Calculated properties

formula & case & theory & remark & result \\
\hline
non-crystalline Ga-Zn oxide of metal composition Ga:Zn = 1:2 & O atom (bonded to 1 Ga and 3 Zn; 3.21 Å from the defect) at interstitial H (charge -1; as a hydroxyl; nearest metals Ga at 2.3 Å, Zn at 2.4 Å, Ga at 2.7 Å, Ga at 2.8 Å and Zn at 2.9 Å) & HSE06 on r2SCAN geometries & such values missed their lab check; a learned potential made the glass; metals trap two of the electrons, and in HSE06 such forms are almost never as stable as charge +1 & ¹⁷O NMR quadrupolar coupling parameter C_Q 3.01 MHz \\
amorphous phase of In-Ga-Zn-O with 3:1:2 cation stoichiometry & O atom (bonded to 1 In, 1 Ga and 2 Zn; 3.24 Å from the defect) at interstitial H (charge -1; as H on metal; nearest metals In at 1.8 Å, Zn at 1.8 Å, In at 2.8 Å, Zn at 2.8 Å and Zn at 3.0 Å) & LAK on r2SCAN geometries & such values missed their lab check; a learned potential made the glass; usually not the lowest form at this charge; includes a lasting rearrangement of the glass & ¹⁷O NMR quadrupolar coupling parameter C_Q -2.67 MHz \\
reduced-density amorphous InGaZnO$_4$ (ρ = 5.24 g cm⁻³) & O atom (bonded to 2 In, 1 Ga and 1 Zn; to 2 In and 1 Ga without the defect; 3.64 Å from the defect) at an O vacancy holding two H (charge +2; as one H on metal and a hydroxyl; the missing O was bonded to 2 Ga and 2 Zn; nearest metals Ga at 1.8 Å, Ga at 1.9 Å, Zn at 2.6 Å, Zn at 3.4 Å and Zn at 3.6 Å) & r2SCAN & such values missed their lab check; a learned potential made the glass; includes a lasting rearrangement of the glass & ¹⁷O NMR quadrupolar coupling parameter C_Q -3.66 MHz; quadrupolar asymmetry parameter η$_Q$ 0.74 \\
non-crystalline In-Zn oxide of metal composition In:Zn = 1:3 & O atom (neighbours Zn at 2.00 Å (which has 5 O), In at 2.03 Å (5 O), In at 2.05 Å (4 O); 2.31 Å from the defect) at an O vacancy (charge +2; the missing O was bonded to 2 In and 2 Zn; nearest metals In at 2.1 Å, Zn at 2.6 Å, Zn at 2.6 Å, In at 2.7 Å and Zn at 3.2 Å) & LAK on r2SCAN geometries & such values missed their lab check; a learned potential made the glass; includes a lasting rearrangement of the glass & ¹⁷O NMR quadrupolar coupling parameter C_Q 2.32 MHz; quadrupolar asymmetry parameter η$_Q$ 0.65 \\
amorphous phase of In-Ga-Zn-O with 2:3:1 cation stoichiometry & O atom (bonded to 1 In, 1 Ga and 1 Zn; 2.86 Å from the defect) at an O vacancy holding two H (charge +2; as one H on metal and a hydroxyl; the missing O was bonded to 2 In, 1 Ga and 1 Zn; nearest metals Ga at 1.8 Å, In at 2.2 Å, Zn at 2.5 Å, In at 2.5 Å and In at 3.6 Å) & LAK on r2SCAN geometries & such values missed their lab check; a learned potential made the glass & ¹⁷O NMR quadrupolar coupling parameter C_Q 4.79 MHz \\
amorphous In-Ga-Zn oxide (In:Ga:Zn = 4:2:3) & O atom (bonded to 2 In and 1 Ga; 3.48 Å from the defect) at interstitial H (charge -1; as a hydroxyl; nearest metals In at 2.6 Å, In at 2.8 Å, Zn at 2.8 Å, In at 2.9 Å and Zn at 3.0 Å) & r2SCAN & such values missed their lab check; a learned potential made the glass; it may ionize in a larger cell; metals trap two of the electrons, and in HSE06 such forms are almost never as stable as charge +1 & ¹⁷O NMR quadrupolar coupling parameter C_Q 4.77 MHz; quadrupolar asymmetry parameter η$_Q$ 0.66 \\
amorphous phase of In-Ga-Zn-O with 1:1:2 cation stoichiometry & O atom (bonded to 2 Ga and 1 Zn; 2.65 Å from the defect) at an O vacancy (charge +2; the missing O was bonded to 2 Ga and 1 Zn; nearest metals Zn at 1.9 Å, Ga at 2.2 Å, Zn at 2.5 Å, Zn at 2.6 Å and Ga at 2.9 Å) & HSE06 on r2SCAN geometries & such values missed their lab check; a learned potential made the glass; includes a lasting rearrangement of the glass & ¹⁷O NMR quadrupolar coupling parameter C_Q 4.86 MHz \\
amorphous In-Ga-Zn oxide (In:Ga:Zn = 1:2:1) & O atom (bonded to 1 In, 2 Ga and 1 Zn; to 1 In and 2 Ga without the defect; 3.65 Å from the defect) at interstitial H (charge -1; as a hydroxyl; nearest metals Zn at 2.3 Å, Ga at 2.4 Å, Zn at 2.9 Å, In at 2.9 Å and Ga at 3.0 Å) & r2SCAN & such values missed their lab check; a learned potential made the glass; metals trap two of the electrons, and in HSE06 such forms are almost never as stable as charge +1; includes a lasting rearrangement of the glass & ¹⁷O NMR quadrupolar coupling parameter C_Q -2.71 MHz; quadrupolar asymmetry parameter η$_Q$ 0.68 \\